compound	symmetry	system	method	remark	result
monoclinic HfO2	-	O vacancy, charge +1, spin 1/2, on the O site with 3 Hf at a mean 2.08 Å, about C1 symmetry, nucleus: O with 4 Hf at 2.11 to 2.29 Å, 6.03 Å from the atom with the most spin	r2SCAN on HSE06 geometries	in a test radical the isotropic part was over 25% off the all-electron value	isotropic ¹⁷O HFCC -14.7 MHz; ¹⁷O anisotropic HFCC A_aniso (A∥ = A_iso + 2A_aniso) -1.61 MHz
α-Al2O3	-	complex formed by substitutional C on the Al site and the Al vacancy, charge +3, spin 5/2, about C1 symmetry, nucleus: O with 4 Al at 1.86 to 2.07 Å, 2.46 Å from the atom with the most spin	r2SCAN on HSE06 geometries	in a test radical the isotropic part was over 25% off the all-electron value	isotropic ¹⁷O HFCC -5.59 MHz; ¹⁷O anisotropic HFCC A_aniso (A∥ = A_iso + 2A_aniso) -5.69 MHz
α-quartz SiO2	P3221	substitutional C on the O site, charge -1, spin 1/2, about C1 symmetry, nucleus: O with 2 Si at 1.61 to 1.66 Å, 2.77 Å from the atom with the most spin	DD-PBE0 on HSE06 geometries	-	isotropic ¹⁷O HFCC -3.47 MHz; ¹⁷O anisotropic HFCC A_aniso (A∥ = A_iso + 2A_aniso) -2.59 MHz; ¹⁷O CQ -4.90 MHz; ∫(ρ↑ − ρ↓) dV over the atom's Voronoi cell 0.013 electrons
monoclinic ZrO2	P21/c	substitutional Sn on the Zr site, charge +1, spin 1/2, about C1 symmetry, nucleus: O with 2 Zr at 2.07 to 2.10 Å and 1 Sn at 2.11 Å, 2.71 Å from the atom with the most spin	DD-PBE0 on HSE06 geometries	-	isotropic ¹⁷O HFCC -4.58 MHz; ¹⁷O anisotropic HFCC A_aniso (A∥ = A_iso + 2A_aniso) -7.92 MHz; ¹⁷O CQ -1.63 MHz; ∫(ρ↑ − ρ↓) dV over the atom's Voronoi cell 0.044 electrons